[r²SCAN-D4//ωB97X-D3(BJ)] gas-phase ligand exchange Cu(hfac)(vtms) + BH3 → CuH(vtms) + BH2OC(CF3)(CHC(CF3)(O)), hfac: hexafluoroacetylacetonate, vtms: vinyltrimethylsilane, SiC5H12 (remark: not checked against measurements): H(products) − H(reactants) at 298 K = 32.4 kJ/mol
[r²SCAN+rVV10] enol-form hfacH on a clean Ta(110) surface, intact molecule, surface coverage 0.81 nm^-2 (remark: this method missed its lab check): adsorption energy (negative if bound) = -4.71 eV
[r2SCAN] Ti2CN (I41/amd), boron trapped by the carbon vacancy, nearest neighbors of B: 6 Ti: B LVM energy (lowest of 3 modes, fixed host) = 81 meV, energy quantum of the second-highest of the three localised boron vibrations with the host held fixed = 83 meV, vibrational quantum hν of B in a rigid host (stiffest of three modes) = 83 meV
[r2SCAN] V_O centre in the near-interface region of the SiO2/4H-SiC(1-100) system, 5.5 Å deep in the a-SiO2 layer measured from interface 1, bonded to 2 Si (remark: one site in one model; the same calculation in HSE06 missed its lab check): effective correlation energy U for defect charge q = +1 = -0.45 eV
[r2SCAN] amorphous indium-gallium oxide (2:1 In:Ga), In atom (bonded to 6 O at 2.06 to 2.42 Å), melt-quench model no. 4, without defects (remark: such values missed their lab check, which had only other elements; a learned potential made the glass; the sign means little, as η is near 1): C_Q(¹¹⁵In) = -245 MHz, EFG asymmetry parameter η = 0.99
[optB86b-vdW on r²SCAN geometries] Ta4N3 (I4/mmm), Ag(i), vacancy-ordered B1 superstructure (remark: not checked against measurements): Ag defect formation energy (reference: elemental bulk Ag) = 6.43 eV
[PBEsol] isolated Au adatom on strained Ru(0001) (in-plane εxx = εyy = −1.5%) (remark: not checked against measurements): hopping barrier along the easiest diffusion direction = 0.108 eV
[LAK on r²SCAN geometries] amorphous indium-zinc oxide (5:1 In:Zn), In atom (bonded to 6 O; 3.62 Å from the defect) at an O vacancy (charge +2; the missing O was bonded to 4 In; nearest metals In at 2.1 Å, In at 2.4 Å, In at 2.6 Å, In at 3.1 Å and In at 3.1 Å) (remark: such values missed their lab check, which had only other elements; a learned potential made the glass): C_Q(¹¹⁵In) = -229 MHz
[r2SCAN] amorphous InGaZnO4, O atom (bonded to 3 In; 3.11 Å from the defect) (the lower in coupling of 2 such) at an O vacancy with one H 2.6 Å away (charge -1; as H on metal; the missing O was bonded to 1 In, 1 Ga and 1 Zn; the metals nearest to the vacant site are In at 1.5 Å, Ga at 1.6 Å, Ga at 2.6 Å, Ga at 3.5 Å and Ga at 3.6 Å) (remark: such values missed their lab check; a learned potential made the glass; the structure isn't a minimum in HSE06; metals trap two of the electrons, and in HSE06 such forms are almost never as stable as charge +1): ¹⁷O quadrupole coupling C_Q (eQV_zz/h) = 4.87 MHz, EFG asymmetry parameter η = 0.35
[harmonic transition-state theory on optB88-vdW//rev-vdW-DF2] the reaction SiI2CH3* → CH3* + SiI2* on Si-terminated Mo5Si3(110) (remark: the same calculation in rev-vdW-DF2 missed its lab check on barriers): log10 kf(200 °C) in s⁻¹ = -0.3, log10 kf(300 °C) in s⁻¹ = 2.0, log10 kf(400 °C) in s⁻¹ = 3.6, log10 of the reverse rate coefficient in s⁻¹ per surface site at 300 °C, for unit coverages of the reacting species = 0.1
[rev-vdW-DF2] InP(110) (bare), band of the Mo-P stretch of P bonded to three In and Mo (mixed with the motion of the slab's own bonds; one mode per cell) at the reacting site after the step MoO2Cl2 → MoO2Cl* + Cl*, cell area 1.5 nm² (remark: the product may have lower forms): average length of the stretching bonds = 2.354 Å
[ωB97M-V//r²SCAN+rVV10] LiF surface with (100) orientation, ligand transfer F* + SiH2Cl2 → Cl* + SiH2FCl, which hands Cl to a top Li atom (originally bonded to 5 F), 1.18 nm² surface cell (remark: not checked against measurements): adsorption energy of the unreacted molecule (negative = exothermic) = -0.34 eV, energy of reaction between the separated reactants and the separated products = -0.19 eV, reaction energy from the separated reactants to the adsorbed products, before desorption = -0.60 eV, desorption energy (E_des) of the gas-phase product = 0.41 eV
[LAK on r²SCAN geometries] amorphous indium-gallium oxide (1:5 In:Ga), O atom (bonded to 1 In and 2 Ga; 3.50 Å from the defect) at an O vacancy (charge +2; the missing O was bonded to 1 In and 2 Ga; nearest metals Ga at 2.4 Å, Ga at 2.6 Å, In at 2.6 Å, In at 3.0 Å and Ga at 3.1 Å) (remark: such values missed their lab check; a learned potential made the glass; includes a lasting rearrangement of the glass): ¹⁷O quadrupole coupling C_Q (eQV_zz/h) = 5.24 MHz
[r2SCAN] α-aluminum(III) oxide (R-3c), Ge(Al), net spin moment: 1 μB for charge 0, 0 μB for charge -1 (remark: one charge is never the lowest (negative U)): ΔQ in the one-dimensional configuration coordinate diagram (0/-1) = 2.08 amu^½ Å, maximum ionic displacement between the 0 and -1 charge states = 0.17 Å
[HSE06 ΔSCF on r²SCAN+rVV10 geometries] dried amorphous SiO2, with strained, exposed Si and 1.4 free OH per nm², C atom (in C8H11O2Si; bonded to H and 2 C; one of 5 alike) of reacted SiPh(OMe)3 (split into C8H11O2Si (on O) and CH3O (on Si)), coverage 0.69 per nm² (remark: not checked against measurements; one small patch, and a learned potential made the glass; the surface is metastable, as it has a lower form; other products may be lower): core-level C 1s binding-energy shift (relative to C bonded to H and 2 C in gaseous SiPh(OMe)3, a mean over 5 such atoms) = -0.61 eV
[optB88-vdW//rev-vdW-DF2] CH2OH on acac-precovered Ir(111) (1.9 acac/nm²), 1.61 nm² cell, acac: acetylacetonate (remark: the same calculation in rev-vdW-DF2 missed its lab check on clean surfaces): ΔE_form with CH4, H2O and H2 gases as the energy reference = 0.67 eV